DFT results

Formula; Space group; Case; Theory; Change in the relaxation volume on pairing [Å³]; Largest displacement of a host atom [Å]; Bader charge of W [e]; Shortest W-Cu distance [Å]; Displacement of W off the lattice site [Å]; Bader charge of Cl [e]
Cu; Fm-3m; W-Cl pair (W on Cu's site and Cl on Cu's site), 108-site supercell, 3.96 Å apart, on lattice sites 3.57 Å apart, sharing no host neighbours; r²SCAN; 0.7; 0.12; 0.54; 2.56; 0.03; -0.60